ruthenium monosilicide (Pm-3m), migration of the fluorine interstitial, at the highest saddle for diffusion in three dimensions, F next to 1 Si and 2 Ru by r2SCAN -> Bader charge of F -0.93 e, Bader volume of F 7.5 Å³
bare α-Al2O3 (0001) substrate, F atom (in F5Mo; bonded to Mo, and to Al of the surface; one of 3 alike) of the adsorbed product of the step MoF6 → MoF5* + F*, coverage 0.73 per nm² by r2SCAN on r2SCAN+rVV10 geometries (remark: the product may have lower forms; less sure, as electrons probably drifted into a level that the hole pulls down) -> Bader charge of F (with the core hole, counting its charge) -0.02 e, adsorbate's gain of Bader electrons with the core hole (which overstates the charge transfer) 0.30
fluorinated monoclinic HfO2(-111) surface (18.3 F/nm²), surface F atom (bonded to Hf, and to Mo of the adsorbate; 0.6 Å below the adsorbate-free surface's top heavy atom) beside intact adsorbed MoO2Cl2, coverage 0.76 per nm² by r2SCAN on r2SCAN+rVV10 geometries (remark: the surface is metastable, as it has a lower form; a bond of the surface opens) -> Bader charge of F (ground state) -0.72 e, Bader charge of F (with the core hole, counting its charge) -0.01 e
tungsten mononitride (Pm-3m), migration of the fluorine interstitial, at rest F takes a site of N and pushes that atom out, at the highest saddle for diffusion in three dimensions, F next to 3 W and 3 N by r2SCAN -> Bader charge of F -0.73 e, Bader volume of F 6.9 Å³
clean Cu(111), F atom (bonded to Ge, and to Cu of the surface; F-Ge 1.97 Å, F-surface Cu 2.01 Å; one of 2 alike) of intact adsorbed GeF4, coverage 1.14 per nm² by r2SCAN on r2SCAN+rVV10 geometries (remark: at best metastable, as a reacted form is lower) -> Bader charge of F (ground state) -0.73 e, Bader charge of F (with the core hole, counting its charge) -0.05 e, adsorbate's gain of Bader electrons with the core hole (which overstates the charge transfer) 0.50
H-covered Ru(0001) (θ = 1 ML, fcc sites), F atom (in C4HF6; bonded to C; F-C 1.31 Å; one of 2 alike) of reacted hexafluorobutadiene (turned into C4HF6 (with H from the slab, on Ru)), coverage 0.99 per nm² by r2SCAN on r2SCAN+rVV10 geometries (remark: other products may be lower) -> Bader charge of F (ground state) -0.65 e, Bader charge of F (with the core hole, counting its charge) 0.05 e, adsorbate's gain of Bader electrons with the core hole (which overstates the charge transfer) 0.47, range of the initial-state F 1s shifts over the like atoms (highest less lowest) 0.07 eV
Cl-terminated Si(100)-(2×1) (one Cl per dimer atom), F atom (in C2HF3O2; bonded to C; one of 3 alike) of reacted CF3COOH (inserted into a surface Si-Si bond), coverage 0.85 per nm² by r2SCAN on r2SCAN+rVV10 geometries (remark: other products may be lower) -> Bader charge of F (ground state) -0.66 e, Bader charge of F (with the core hole, counting its charge) 0.07 e, adsorbate's gain of Bader electrons with the core hole (which overstates the charge transfer) 0.20, range of the initial-state F 1s shifts over the like atoms (highest less lowest) 0.08 eV
clean (101) face of TiO2 in the anatase structure, F atom (bonded to 2 Ti of the surface) of reacted F2 (split into 2 × F (on Ti)), coverage 0.86 per nm² by r2SCAN on r2SCAN+rVV10 geometries (remark: other products may be lower) -> Bader charge of F (ground state) -0.70 e, Bader charge of F (with the core hole, counting its charge) 0.00 e, adsorbate's gain of Bader electrons with the core hole (which overstates the charge transfer) 0.28
amorphous SiO2 with 4.1 OH per nm², F atom (bonded to Hf; one of 4 alike) of intact adsorbed HfF4, coverage 0.69 per nm² by r2SCAN on r2SCAN+rVV10 geometries (remark: one small patch, and a learned potential made the glass; the surface is metastable, as it has a lower form) -> Bader charge of F (ground state) -0.68 e, Bader charge of F (with the core hole, counting its charge) 0.07 e, adsorbate's gain of Bader electrons with the core hole (which overstates the charge transfer) 0.11, range of the initial-state F 1s shifts over the like atoms (highest less lowest) 0.51 eV
clean Mo(110), F atom (bonded to 3 Mo of the surface; one of 2 alike) of reacted hexafluorobutadiene (split into C4F4 (on Mo) and 2 × F (on Mo)), coverage 0.89 per nm² by r2SCAN on r2SCAN+rVV10 geometries (remark: other products may be lower) -> Bader charge of F (ground state) -0.72 e, Bader charge of F (with the core hole, counting its charge) -0.07 e, adsorbate's gain of Bader electrons with the core hole (which overstates the charge transfer) 0.43
copper dialuminide (I4/mcm), fluorine trapped by the copper vacancy, F next to 2 Al by r2SCAN -> Bader charge of F -1.03 e, Bader volume of F 10.8 Å³
distorted cubic TaN(100) without adsorbates, F atom (in C4F6; bonded to C; F-C 1.29 Å; one of 2 alike) of reacted octafluorocyclobutane (split into C4F6 (on Ta) and 2 × F (on Ta)), coverage 0.65 per nm² by r2SCAN on r2SCAN+rVV10 geometries (remark: the thin slab distorts; the surface is metastable, as it has a lower form; other products may be lower) -> Bader charge of F (ground state) -0.65 e, Bader charge of F (with the core hole, counting its charge) 0.00 e, adsorbate's gain of Bader electrons with the core hole (which overstates the charge transfer) 0.80
clean RuAl(110) slab, F atom (bonded to Ti, and to Al of the surface; one of 2 alike) of intact adsorbed TiF4, coverage 1.00 per nm² by r2SCAN on r2SCAN+rVV10 geometries -> Bader charge of F (ground state) -0.84 e, Bader charge of F (with the core hole, counting its charge) -0.10 e, adsorbate's gain of Bader electrons with the core hole (which overstates the charge transfer) 0.42
baddeleyite (zirconium(IV) oxide), defect pair of oxygen-site chlorine and an interstitial fluorine atom, charge 0, on the O site with 3 Zr at 2.05 to 2.16 Å, atom: F with 3 Zr at 2.19 to 2.51 Å, 6 O at 2.30 to 2.80 Å and 1 Cl at 2.54 Å, part of the defect by r2SCAN -> Bader charge of F (ground state) -0.81 e
pristine C54 TiSi2(001), F atom (bonded to B, and to Ti of the surface; one of 2 alike) of intact adsorbed BF3, coverage 0.64 per nm² by r2SCAN on r2SCAN+rVV10 geometries (remark: the thin slab distorts; the surface is metastable, as it has a lower form) -> Bader charge of F (ground state) -0.84 e, Bader charge of F (with the core hole, counting its charge) -0.07 e, adsorbate's gain of Bader electrons with the core hole (which overstates the charge transfer) 0.47
clean TiN(100) slab, F atom (in C4F5; bonded to C; one of 4 alike) of reacted hexafluorobutadiene (split into C4F5 (on Ti) and F (on Ti)), coverage 0.86 per nm² by r2SCAN on r2SCAN+rVV10 geometries (remark: other products may be lower) -> Bader charge of F (ground state) -0.66 e, range of the initial-state F 1s shifts over the like atoms (highest less lowest) 0.32 eV